Compound  Symmetry  System  Theory  Largest on-site spin moment [Bohr magnetons]
M'-type gadolinium tantalate  -  -  PBE+U  6.840
SSeV  -  ultrathin sheet  DFT-HSE06  1.292
brucite-type CoH$_2$O$_2$  -  -  DFT-HSE06  2.744
F$_7$K$_3$V  P4/mbm  -  DFT-r2SCAN  0.960